Computed values

| Compound | Space group | Case | Method | Remark | Result |
|---|---|---|---|---|---|
| Ca2CrO2Cl2 | I4/mmm | - | DFT (PBEsol) | not the ground state | theoretical density 3.466 g/cc; average nearest-neighbor distance ⟨dNN⟩ 2.335 angstrom; cell parameter a 3.910 angstrom; c 14.73 angstrom; Cr-site bond length averaged over the 4 nearest neighbours 1.955 angstrom |
| Al2TeSe | P4/mmm | on the lattice of In2TeSe | TPSS | doubtful | N(E) within ~0.2 eV of EF 0.534 states/eV per atom; Fermi-surface average of vF 6.655 10⁵ m/s |
| Ni2PtPd | P4/mmm | - | DFT (PBE) | - | theoretical density 13.05 g/cc; average nearest-neighbor distance ⟨dNN⟩ 2.633 angstrom; cell parameter a 2.716 angstrom; c 7.223 angstrom; Ni-site bond length averaged over the 12 nearest neighbours 2.663 angstrom |
| ZrTaGe2 | R-3m | - | DFT (PBE) | - | E_form -0.3 eV/atom |
| Zr5Te2Se2 | C2/m | - | DFT (LDA) | - | d_min(Se–first shell) 2.709 angstrom; longest Se bond length in the first coordination shell 2.832 angstrom |
| HfNb2TiO8 | Cmm2 | -3% uniaxial strain along [001] | DFT (PBEsol) | doubtful | N(E) within ~0.4 eV of EF 0.490 states/eV per atom |
| PdNi2 | P-3m1 | - | DFT (PBEsol) | - | min. optical phonon freq. at Γ (imag. as negative) 99.55 cm-1 |
| NiHgF3 | Pm-3m | - | DFT (PBEsol) | - | V/N 13 Å^3/atom |